Calculated properties

ordered BiSb3Se2.5S0.5Te3 (Pm) was studied in r2SCAN+D4 (remark: doubtful: it includes the strain energy of another functional's geometry), where its BiSb3Se3Te3–BiSb3S3Te3 mixing energy (R3m endmembers as reference) equals 2.901 meV/atom.
BiSb3SeS2Te3 (Cm) was studied in PBE+D3(BJ), where its BiSb3Se3Te3–BiSb3S3Te3 mixing energy (R3m endmembers as reference) equals -1.202 meV/atom.